Computed values

At the RPBE level, silver at the [1-10] tilt Σ11 (113) symmetric coincidence-site-lattice grain boundary in FCC Rh (Γ = 1/0.84 atoms/nm²) (remark: the same calculation in r2SCAN missed its lab check) shows a segregation energy from a substitutional site in bulk Rh (negative if bound) (most stable site) of -0.34 eV.